1. tetragonal Ru8Os (space group I4/mmm, tetragonal): r2SCAN+DMFT at 600 K with a fixed double counting (remark: with mostly assumed scattering) paramagnetic PF (DMFT, 600 K) 0.0 μW/(cm K²), paramagnetic-state electron thermal conductivity at 600 K from dynamical mean-field theory 193.1 W/(m K)
2. Co3Ir (space group Pm-3m): r2SCAN+DMFT at 600 K with a fixed double counting (remark: with mostly assumed scattering) paramagnetic PF (DMFT, 600 K) 0.0 μW/(cm K²), paramagnetic-state electron thermal conductivity at 600 K from dynamical mean-field theory 75.2 W/(m K)
3. L10 FeNi (space group P4/mmm): r2SCAN+DMFT at 600 K with a fixed double counting paramagnetic PF (DMFT, 600 K) 0.0 μW/(cm K²)
4. tetragonal RbMnTe2 (space group I-4m2, tetragonal): r2SCAN+DMFT at 600 K with a fixed double counting paramagnetic PF (DMFT, 600 K) 0.6 μW/(cm K²)
5. cubic FeIr3 (space group Pm-3m, cubic): r2SCAN+DMFT at 600 K with a fixed double counting (remark: with mostly assumed scattering) paramagnetic PF (DMFT, 600 K) 0.1 μW/(cm K²), paramagnetic-state electron thermal conductivity at 600 K from dynamical mean-field theory 121.6 W/(m K)